{"formula": "CaCrF₆", "sg": "R3̄, #148", "xc": "r2SCANh", "calculated gap between filled and empty levels [eV]": 2.236, "largest spin moment on one atom [μB]": 1.741}
{"formula": "NaScS₂", "sg": "R3̄m, #166", "case": "As replacing S (AsS), 1 out of 14", "xc": "r²SCAN", "net spin moment of the cell [μB]": 1, "largest spin moment on one atom [μB]": 0.392}
{"formula": "Nb₁₂MoAl₃", "sg": "Pmmm, #47", "case": "Ga replacing Al (GaAl) (site 1 of 2), 1 out of 6", "xc": "r2SCAN+SOC", "substitution energy [eV]": -0.07}
{"formula": "ScZrIrAg", "sg": "F-43m", "case": "(110) surface, 4.7 Å film", "xc": "r2SCAN+SOC", "density of states within about 0.2 eV of the Fermi level [states/eV per atom]": 0.952}